DFT results

compound	system	method	remark	result
amorphous SiO2 on rutile SnO2(101)	Sn atom (bonded to 6 O at 2.05 to 2.08 Å; 6.4 Å into the rutile SnO2 from the interface) in a stack	PBEsol ΔSCF on HSE06 geometries	atoms' shifts narrowly missed their lab check; one small model of the interface	core-level Sn 3d binding-energy shift (relative to the mean line inside the rutile SnO2) 0.05 eV; initial-state part of the Sn 3d shift (relative to the mean line inside the rutile SnO2) 0.05 eV; final-state (screening) part of the Sn 3d shift (relative to the mean line inside the rutile SnO2) 0.00 eV
initially bare monoclinic ZrO2(-111), after adsorbing 6.8 HF per nm²	removal of one surface atom as ZrF4(g), 1.33 nm² cell	HSE06//r²SCAN+rVV10	not checked against measurements; a rebuilt layer, which a real surface needn't reach; an upper bound	removal energy at the easiest site found, with any ligands taken from the surface 5.58 eV
near-interface V_O, a-Al2O3 on bixbyite In2O3(001)	3-coordinated site (all Al) in amorphous Al2O3, 5.2 Å away from interface 1	HISS	one site in one model; the defect moves or rebonds away from this site; a nearby site is lower; a lower state of another sort isn't counted; not converged with the cell's size; a lower structure may be missing; the same calculation in HSE06 missed its lab check	+2/+1 transition level above the VBM of bixbyite In2O3 2.90 eV
AlEt3 adsorbed on bare TiN(100)	coverage 0.86 × 10¹⁴ cm⁻², molecular state	r²SCAN+rVV10	this method missed its lab check; counts from the monomer, though the vapour can be largely dimers	binding energy to the surface (negative if bound) -2.32 eV
amorphous InGaZnO4	Zn atom (bonded to 4 O; 1.98 Å from the defect) at an O vacancy (charge +2; the missing O was bonded to 1 Ga and 2 Zn; nearest metals Zn at 2.0 Å, Zn at 2.0 Å, Ga at 2.6 Å, Ga at 2.9 Å and In at 3.7 Å)	r2SCAN	not checked against measurements; a learned potential made the glass; includes a lasting rearrangement of the glass; without the cell's charged background, about 0.2 eV higher per unit of positive charge; with the core hole its sign may differ	initial-state Zn 1s binding energy relative to the average for zinc in the defect-free film 0.55 eV; Zn 1s binding energy shift without final-state effects, relative to the same atom in the absence of the defect 0.67 eV
bis(hexafluoroacetylacetonato)copper adsorbed on α-cristobalite SiO2(101) with 4.9 single silanols per nm²	coverage 0.61 × 10¹⁴ cm⁻², molecular state	r²SCAN+rVV10	this method missed its lab check	binding energy to the surface (negative if bound) -1.29 eV
otherwise H-covered Ge(001)-2×1	reaction PH3(g) → PH2* + H* (dissociative adsorption) at the two atoms of one dimer (bare Ge and bare Ge), 2.56 nm² cell	r²SCAN+rVV10	-	transition-state interatomic distance of the P–Ge bond made in the reaction 2.36 Å; transition-state interatomic distance of the H–Ge bond made in the reaction 2.01 Å; d(P–H) at the TS (bond cleaved) 1.61 Å; lower bound on the imaginary frequency of the transition state 862 1/cm
RhCl(CO)2* + Al* -> Rh(CO)2* + AlCl* on Rh (111)	-	rev-vdW-DF2	this method missed its lab check; the saddle is only one stage's, and another may be higher; DFT didn't follow the whole path	activation energy relative to the separately adsorbed reactants 0.23 eV
Ga_S in free-standing monolayer 2H-WS2	-	dielectric-dependent range-separated hybrid r²SCAN	such values missed their lab check	E(1-/2-) - E_VBM 3.07 eV; E_CBM - E(1-/2-) -0.15 eV; ε(-1/-2) vs. vacuum -3.36 eV
amorphous InGaO_x (In/Ga = 2/1)	O atom (neighbours Ga at 1.86 Å (which has 4 O), In at 2.04 Å (5 O), In at 2.13 Å (6 O); 3.12 Å from the defect) at an O vacancy holding one H (charge -1; as H on metal; the missing O was bonded to 2 In and 1 Ga; nearest metals In at 1.8 Å, In at 2.2 Å, Ga at 2.9 Å, Ga at 3.2 Å and Ga at 3.2 Å)	r2SCAN	not checked against measurements; a learned potential made the glass; it may ionize in a larger cell; metals trap two of the electrons, and in HSE06 such forms are almost never as stable as charge +1; without the cell's charged background, about 0.2 eV higher per unit of positive charge; with the core hole its sign may differ	initial-state O 1s binding energy relative to the average for oxygen in the defect-free film -0.02 eV; O 1s binding energy shift without final-state effects, relative to the same atom in the absence of the defect 0.34 eV
Ni-terminated δ-Ni2Si(001) with a flat, clean surface	cut leaving the top layer 0.38 Å over a (Si) layer, smallest surface repeat unit	r2SCAN	not checked against measurements	electron band-switching probability on reflection 0.23
amorphous Si3N4 with 4.3 NH2 and 4.3 NH per 100 Å² of surface	reaction N-H* + MoO2(acac)2 → N-MoO2(acac)* + Hacac (MoO2(acac)2 = bis(acetylacetonato)dioxomolybdenum) at a full inhibitor layer of acetylacetone (enol) (bound by Hacac + NH2* → C5H7O2* + NH3; 3.4 per nm²), less one molecule per cell,, 1.16 nm² surface unit cell	ωB97M-V//r²SCAN+rVV10	not checked against measurements; crowded by its periodic images; its edge-sharing tetrahedra may be unusually reactive; one patch of a glass that a learned potential made; the slab has a lower form	reaction barrier from the adsorbed state 2.25 eV